{"compound": "trigonal PtNi3Si5", "space_group": "No. 156", "method": "r²SCAN", "lattice parameter along the a axis [Å]": 3.745, "unit-cell edge length c [Å]": 9.889}